| Compound | Space group | Case | Functional | Remark | Hole mass (harmonic mean over directions) [m_e] | lab value |
|---|---|---|---|---|---|---|
| Ag2 Cu1 Nb1 S3 Te1 | #9 | - | optPBE-vdW | - | 0.727 | - |
| C14H8N2 | #4 | at 3 gigapascals | r2SCAN+rVV10 | doubtful: this method may have relaxed the cell to another structure than the given one | 1.790 | - |
| Ga2 Te3 | #109 | - | vdW-DF2 | - | 0.298 | Ga2 Te3 (α, cubic, F-43m): hole mass 0.23 m_e |
| Ag1 Ga1 Se2 | #72 | - | v2-sregTM | - | 0.911 | - |